HSE06 hybrid DFT run on ferroelectric orthorhombic HfO2, Al(Hf)–N(O) pair, charge +3, spin 1/2, on the O site with 3 Hf at a mean 2.10 Å, about C1 symmetry, nucleus: O with 1 Al at 1.89 Å and 3 Hf at 2.15 to 2.26 Å, 2.59 Å from the atom with the most spin (remark: the electron may be partly the host's own) finished: principal component of A(¹⁷O) with the smallest absolute value = 1.39 MHz, ¹⁷O A-tensor eigenvalue of intermediate magnitude = 1.61 MHz, principal component of A(¹⁷O) with the largest absolute value = -4.79 MHz, core-polarisation term of the isotropic ¹⁷O HFCC = 1.38 MHz
HSE06 hybrid DFT run on baddeleyite (O2Zr), Mg(Zr)–N(O) pair, charge +2, spin 1/2, on the O site with 3 Zr at a mean 2.09 Å, about C1 symmetry, nucleus: O with 1 N at 1.31 Å and 2 Zr at 2.17 to 2.47 Å, 1.31 Å from the atom with the most spin finished: principal component of A(¹⁷O) with the smallest absolute value = 15.7 MHz, ¹⁷O A-tensor eigenvalue of intermediate magnitude = 17.4 MHz, principal component of A(¹⁷O) with the largest absolute value = -96.9 MHz, core-polarisation term of the isotropic ¹⁷O HFCC = 29.9 MHz
HSE06 hybrid DFT run on ordered Hf0.5Zr0.5O2 (space group Pc), C(O)–Y(Hf) pair, polar orthorhombic phase, Hf and Zr in alternate (001) planes, charge 0, spin 1/2, on the O site with 2 Hf and 2 Zr at a mean 2.19 Å, about C1 symmetry, nucleus: O with 2 Zr at 1.99 to 2.15 Å and 1 Y at 2.25 Å, 2.62 Å from the atom with the most spin (remark: this charge is never the stable one) finished: principal component of A(¹⁷O) with the smallest absolute value = -12.0 MHz, ¹⁷O A-tensor eigenvalue of intermediate magnitude = -12.2 MHz, principal component of A(¹⁷O) with the largest absolute value = -27.8 MHz, core-polarisation term of the isotropic ¹⁷O HFCC = 3.87 MHz
HSE06 hybrid DFT run on sapphire (Al2O3), Ni(Al), charge -2, spin 1/2, about C1 symmetry, nucleus: O with 3 Al at 1.77 to 1.87 Å and 1 Ni at 2.00 Å, 2.0 Å from the atom with the most spin finished: principal component of A(¹⁷O) with the smallest absolute value = -3.67 MHz, ¹⁷O A-tensor eigenvalue of intermediate magnitude = -4.37 MHz, principal component of A(¹⁷O) with the largest absolute value = -10.3 MHz, core-polarisation term of the isotropic ¹⁷O HFCC = 0.58 MHz
HSE06 hybrid DFT run on hexagonal La2O3, Ge(La), charge 0, spin 1/2, about C3v symmetry, nucleus: O with 5 La at 2.39 to 2.84 Å, 3.39 Å from the atom with the most spin, mean of 3 alike (remark: this charge is never the stable one) finished: principal component of A(¹⁷O) with the smallest absolute value = -3.70 MHz, ¹⁷O A-tensor eigenvalue of intermediate magnitude = -3.79 MHz, principal component of A(¹⁷O) with the largest absolute value = -7.15 MHz, core-polarisation term of the isotropic ¹⁷O HFCC = 0.72 MHz
HSE06 hybrid DFT run on β-Ga2O3 (space group C2/m), Hf on Ga's site next to Li on Ga's site, charge +1, spin 1, on the Ga site with 4 O at a mean 1.84 Å and the Ga site with 6 O at a mean 2.00 Å, about C1 symmetry, nucleus: O with 2 Ga at 1.89 to 2.01 Å and 1 Li at 1.93 Å, 2.99 Å from the atom with the most spin finished: principal component of A(¹⁷O) with the smallest absolute value = 33.9 MHz, ¹⁷O A-tensor eigenvalue of intermediate magnitude = 34.6 MHz, principal component of A(¹⁷O) with the largest absolute value = -157 MHz, core-polarisation term of the isotropic ¹⁷O HFCC = 54.5 MHz
HSE06 hybrid DFT run on wurtzite ZnO (space group P63mc), Cu on Zn's site next to In on Zn's site, charge +1, spin 1/2, about C1 symmetry, nucleus: O with 4 Zn at 1.96 to 1.97 Å, 5.03 Å from the atom with the most spin finished: principal component of A(¹⁷O) with the smallest absolute value = -0.67 MHz, ¹⁷O A-tensor eigenvalue of intermediate magnitude = -0.67 MHz, principal component of A(¹⁷O) with the largest absolute value = -2.22 MHz, core-polarisation term of the isotropic ¹⁷O HFCC = 0.37 MHz
HSE06 hybrid DFT run on α-quartz GeO2 (space group P3121), S on O's site, charge +1, spin 1/2, about C1 symmetry, nucleus: O with 2 Ge at 1.73 to 1.75 Å, 3.02 Å from the atom with the most spin (remark: a lower, rearranged state exists) finished: principal component of A(¹⁷O) with the smallest absolute value = 0.31 MHz, ¹⁷O A-tensor eigenvalue of intermediate magnitude = 0.72 MHz, principal component of A(¹⁷O) with the largest absolute value = -15.5 MHz, core-polarisation term of the isotropic ¹⁷O HFCC = 4.15 MHz
HSE06 hybrid DFT run on O4SiZr (space group I4_1/amd), F(O)–La(Zr) pair, charge -1, spin 1/2, about Cs symmetry, nucleus: O with 1 Si at 1.60 Å, 1 Zr at 2.19 Å and 1 La at 2.32 Å, 2.19 Å from the atom with the most spin (remark: this charge is never the stable one) finished: principal component of A(¹⁷O) with the smallest absolute value = 1.10 MHz, ¹⁷O A-tensor eigenvalue of intermediate magnitude = 2.78 MHz, principal component of A(¹⁷O) with the largest absolute value = 2.97 MHz, core-polarisation term of the isotropic ¹⁷O HFCC = -0.23 MHz
HSE06 hybrid DFT run on rutile (O2Ti), Co(Ti), charge +1, spin 1, about C1 symmetry, nucleus: O with 3 Ti at 1.93 to 1.98 Å, 2.81 Å from the atom with the most spin (remark: this charge is never the stable one) finished: principal component of A(¹⁷O) with the smallest absolute value = 0.02 MHz, ¹⁷O A-tensor eigenvalue of intermediate magnitude = -0.33 MHz, principal component of A(¹⁷O) with the largest absolute value = -5.17 MHz, core-polarisation term of the isotropic ¹⁷O HFCC = 1.34 MHz
HSE06 hybrid DFT run on MgO (space group Fm-3m), Ga on Mg's site next to Li on Mg's site, charge -1, spin 1/2, about C2v symmetry, nucleus: O with 1 Ga at 2.03 Å, 4 Mg at 2.07 to 2.10 Å and 1 Li at 2.21 Å, 2.03 Å from the atom with the most spin, mean of 2 alike (remark: this charge is never the stable one) finished: principal component of A(¹⁷O) with the smallest absolute value = -95.7 MHz, ¹⁷O A-tensor eigenvalue of intermediate magnitude = -95.7 MHz, principal component of A(¹⁷O) with the largest absolute value = -126 MHz, core-polarisation term of the isotropic ¹⁷O HFCC = 6.25 MHz
HSE06 hybrid DFT run on C-type O3Y2, Al(Y)–H(i) pair, charge +2, spin 1/2, on the Y site with 6 O at a mean 2.28 Å, about C1 symmetry, nucleus: O with 4 Y at 2.23 to 2.38 Å, 2.75 Å from the atom with the most spin finished: principal component of A(¹⁷O) with the smallest absolute value = -1.65 MHz, ¹⁷O A-tensor eigenvalue of intermediate magnitude = -1.83 MHz, principal component of A(¹⁷O) with the largest absolute value = -39.7 MHz, core-polarisation term of the isotropic ¹⁷O HFCC = 10.7 MHz
HSE06 hybrid DFT run on antiferrodistortive O3SrTi, substitutional vanadium impurity at the Ti site, charge -1, spin 1, about C1 symmetry, nucleus: O with 1 Ti at 1.88 Å, 1 V at 1.99 Å and 3 Sr at 2.66 to 2.76 Å, 1.99 Å from the atom with the most spin, mean of 2 alike (remark: some of the distortion may be the host's own) finished: principal component of A(¹⁷O) with the smallest absolute value = 1.51 MHz, ¹⁷O A-tensor eigenvalue of intermediate magnitude = 3.76 MHz, principal component of A(¹⁷O) with the largest absolute value = 5.29 MHz, core-polarisation term of the isotropic ¹⁷O HFCC = -0.69 MHz